DFT results

Q: What does HSE06 on r2SCAN geometries give for H_i at the P-terminated core of the 30° Shockley partial in gallium monophosphide (GaP) in F-43m (Burgers vector 1/6⟨112⟩, line along ⟨110⟩, glide plane (111), core structure: glide set, with its core atoms paired along the line, one defect per 15.4 Å of line) (remark: the same calculation in r2SCAN missed its lab check in Si; includes the potential of a charged line, which depends on the cell)?
A: The defect–dislocation interaction energy, attraction counted as positive, Fermi energy 0.36 eV above the valence band edge is 0.32 eV and the defect–dislocation interaction energy, attraction counted as positive, Fermi energy 1.34 eV above the valence band edge is 2.12 eV.

Q: What does r2SCAN on PBEsol geometries give for interstitial C at the 1/2⟨111⟩ edge dislocation in Nb in Im-3m (Burgers vector 1/2⟨111⟩, line along ⟨112⟩, glide plane (110), one defect per 8.0 Å of line) (remark: this method missed its lab check in other metals)?
A: The binding energy to the dislocation (positive = attractive) is 0.34 eV.

Task: estimate the HSE06 on r2SCAN geometries result for interstitial N at the full screw dislocation core in germanium (Ge) in Fd-3m (Burgers vector 1/2⟨110⟩, line along ⟨110⟩, core structure: glide set, reconstructed with a double period, one defect per 16.1 Å of line) (remark: the same calculation in r2SCAN missed its lab check in Si; an electronic state is unsure).
Answer: binding energy to the dislocation in charge state -1 (positive = attractive) 2.02 eV

Q: What does r2SCAN give for interstitial Cl in the core of the full 60° dislocation of elemental silicon (Si) in Fd-3m (Burgers vector 1/2⟨110⟩, line along ⟨110⟩, glide plane (111), core structure: glide set, with a 5/7 ring and its core atoms paired along the line, one defect per 15.4 Å of line) (remark: this method missed its lab check)?
A: The defect–dislocation interaction energy, attraction counted as positive, Fermi energy 0.21 eV above the valence band edge is 2.47 eV and the defect–dislocation interaction energy, attraction counted as positive, Fermi energy 0.34 eV above the valence band edge is 2.47 eV.

Q: What does HSE06 on r2SCAN geometries give for P-site S impurity at the Lomer edge dislocation with In core in indium monophosphide (InP) in F-43m (Burgers vector 1/2⟨110⟩, line along ⟨110⟩, glide plane (001), core structure: 5/7 ring, one defect per 16.7 Å of line) (remark: the same calculation in r2SCAN missed its lab check in Si; includes the potential of a charged line, which depends on the cell; the crystal between the cell's cores is strongly sheared)?
A: The binding energy to the dislocation in charge state +1 (positive = attractive) is 0.88 eV.

Q: What does HSE06 on r2SCAN geometries give for Be_Si at the C core of the 90° Shockley partial dislocation in carborundum (SiC) in F-43m (Burgers vector 1/6⟨112⟩, line along ⟨110⟩, glide plane (111), core structure: glide set, with the double-period reconstruction, one defect per 12.3 Å of line) (remark: the same calculation in r2SCAN missed its lab check in Si)?
A: The dislocation binding energy with the Fermi level at the middle of the band gap, positive if attractive, defect charge -1 in the bulk and 0 at the dislocation core is 1.27 eV, the binding energy to the dislocation in charge state 0 (positive = attractive) is 2.13 eV, the binding energy to the dislocation in charge state -1 (positive = attractive) is 1.20 eV and the binding energy to the dislocation in charge state -2 (positive = attractive) is 0.37 eV.

Task: estimate the r2SCAN result for Be_Ga at the Sb core of the 90° Shockley partial dislocation in gallium(III) antimonide (GaSb) in F-43m (Burgers vector 1/6⟨112⟩, line along ⟨110⟩, glide plane (111), core structure: glide set, with the double-period reconstruction, one defect per 17.3 Å of line) (remark: this method missed its lab check in Si; includes the potential of a charged line, which depends on the cell).
Answer: defect–dislocation interaction energy, attraction counted as positive, Fermi energy 0.07 eV above the valence band edge 0.31 eV and defect–dislocation interaction energy, attraction counted as positive, Fermi energy 0.35 eV above the valence band edge 0.31 eV

Q: What does HSE06 on r2SCAN geometries give for As-core undissociated 60° dislocation with Cu on the Ga site, in gallium monoarsenide (GaAs) in F-43m (Burgers vector 1/2⟨110⟩, line along ⟨110⟩, glide plane (111), core structure: glide set, with a 5/7 ring and a single period, one defect per 16.0 Å of line) (remark: the same calculation in r2SCAN missed its lab check in Si)?
A: The dislocation binding energy with the Fermi level at the middle of the band gap, positive if attractive, defect charge -2 in the bulk and 0 at the dislocation core is 0.82 eV, the binding energy to the dislocation in charge state 0 (positive = attractive) is 1.58 eV and the binding energy to the dislocation in charge state -2 (positive = attractive) is 0.42 eV.

Q: What does RPBE on PBEsol geometries give for S solute substituting for Au at the 60° dislocation with Burgers vector 1/2⟨110⟩ in gold (Au) in Fm-3m (Burgers vector b = 1/2⟨110⟩, ξ = ⟨110⟩, glide on (111), linear defect density of 1 per 8.7 Å) (remark: the same calculation in r2SCAN missed its lab check in other metals)?
A: The binding energy to the dislocation (positive = attractive) is 0.29 eV.

Q: What does PBEsol give for Ru on W's site at the ⟨100⟩ edge dislocation in W in Im-3m (Burgers vector ⟨100⟩, line along ⟨011⟩, glide plane (011), one defect per 8.9 Å of line) (remark: the same calculation in r2SCAN missed its lab check)?
A: The binding energy to the dislocation (positive = attractive) is 1.61 eV.

Task: estimate the r2SCAN on RPBE geometries result for Ni-site Nb impurity at the edge dislocation (b = 1/2⟨110⟩) in nickel (Ni) in Fm-3m (Burgers vector b = 1/2⟨110⟩, ξ = ⟨112⟩, glide on (111), linear defect density of 1 per 8.7 Å) (remark: this method missed its lab check).
Answer: binding energy to the dislocation (positive = attractive) 0.63 eV

Q: What does r2SCAN give for Zn-site Sn at an a-type TED in zinc monoxide (ZnO) in P63mc (Burgers vector 1/3⟨11-20⟩, line along [0001], glide plane (1-100), core structure: 8 ring, one defect per 10.4 Å of line) (remark: this method missed its lab check in Si)?
A: The binding energy to the dislocation in charge state +2 (positive = attractive) is 1.10 eV.

Q: What does r2SCAN give for P_B at the B core of the 30° Shockley partial dislocation in boron monophosphide (BP) in F-43m (Burgers vector 1/6⟨112⟩, line along ⟨110⟩, glide plane (111), core structure: glide set, with its core atoms paired along the line, one defect per 12.8 Å of line) (remark: this method missed its lab check in Si; includes the potential of a charged line, which depends on the cell)?
A: The binding energy to the dislocation in charge state +2 (positive = attractive) is 1.80 eV and the binding energy to the dislocation in charge state +1 (positive = attractive) is 1.74 eV.

Q: What does r2SCAN give for Na_i at a pure-edge threading dislocation with b = 1/3⟨11-20⟩ in aluminium nitride (AlN) in P63mc (Burgers vector 1/3⟨11-20⟩, line along [0001], glide plane (1-100), core structure: 4 ring, one defect per 10.0 Å of line) (remark: this method missed its lab check in Si; the clean core has a lower form, which was corrected for; the core shifts or is rebuilt, so it depends on the defects' spacing)?
A: The defect–dislocation interaction energy, attraction counted as positive, Fermi energy 0.56 eV above the valence band edge is 3.45 eV and the defect–dislocation interaction energy, attraction counted as positive, Fermi energy 3.09 eV above the valence band edge is 5.19 eV.

Q: What does r2SCAN give for Cr on Ga's site at the perfect basal screw dislocation in GaN in P63mc (Burgers vector 1/3⟨11-20⟩, line along ⟨11-20⟩, core structure: shuffle set, in the middle of a six-membered ring, one defect per 12.7 Å of line) (remark: this method missed its lab check in Si)?
A: The dislocation binding energy with the Fermi level at the middle of the band gap, positive if attractive, defect charge +1 in the bulk and 0 at the dislocation core is 0.47 eV, the binding energy to the dislocation in charge state +1 (positive = attractive) is 0.34 eV and the binding energy to the dislocation in charge state 0 (positive = attractive) is 1.10 eV.

Task: estimate the r2SCAN result for interstitial H at the full screw dislocation core in boron nitride (BN) in F-43m (b = 1/2⟨110⟩, line direction ⟨110⟩, lowest-energy core structure found, one defect per 10.2 Å of line) (remark: this method missed its lab check in Si).
Answer: defect–dislocation interaction energy, attraction counted as positive, Fermi energy 1.66 eV above the valence band edge 2.88 eV and defect–dislocation interaction energy, attraction counted as positive, Fermi energy 3.68 eV above the valence band edge 4.39 eV